Calculated properties

zinc-blende GaAs (F-43m), B on Ga's site next to interstitial H, charge 0, spin 1/2, about C3v symmetry, nucleus: Ga with 4 As at 2.43 to 2.45 Å, 2.43 Å from the atom with the most spin, mean of 3 alike / PBEsol on HSE06 geometries / Voronoi spin population of the atom: 0.012 electrons
hexagonal lanthanum sesquioxide (P3̄m1, #164), Hf(La)–Hf(La), charge -1, spin 1/2, about C1 symmetry, nucleus: La with 7 O at 2.37 to 3.10 Å, with the most spin / r2SCAN on HSE06 geometries (remark: this charge is never the stable one; the cell is far too small for this state) / Voronoi spin population of the atom: 0.137 electrons